Calculated properties

With DFT (r2SCAN), we obtain for the MAX-phase Hf$_{2}$SnN (10$\bar{1}$3) surface an E$_{surf}$ of 1.36 J/m^2.